At the DFT-PBEsol level, a (110) slab of C3 N2 Zr6 (C2/m, No. 12) (4.7 Å thick) shows a surface energy γ of 2.63 J/m^2.
At the OFR2 level, Se2 Ta5 (I4/mmm, No. 139) shows an electronic density of states near the Fermi level (within about 0.2 eV) of 0.605 states/eV per atom.